{"compound": "Hf2SrPbO6", "space_group": "P4mm", "method": "GW (G0W0 from PBE)", "theoretical minimum vertical band gap [eV]": 4.208}
{"compound": "ordered AlP0.5As0.5", "space_group": "P3m1", "method": "HSE06@PBE", "theoretical minimum vertical band gap [eV]": 2.963}